DFT results

[DFT (r2SCAN)] GaAlNP in P3m1, No. 156, (112̄0) slab, t_film = 5.2 Å: electron affinity = 4.04 eV
[optB88-vdW] Zr2As3Se in P4mm, neutral As-on-Se antisite, 24-atom cell, from the pure elements (remark: doubtful: it includes the strain energy of another functional's geometry): E_form = 0.72 eV
[PBE+rVV10L] TiSi in Cmmm, (010) surface, 6.2 Å film: computed band gap = 0.00 eV [lab value: bulk TiSi (Pnma): band gap = 0 eV (metallic, no gap)]
[DFT (r2SCAN)] In₃Al₂As₂Sb₃ in Imm2, No. 44: computed smallest valence-to-conduction band gap at the same k-point = 0.370 eV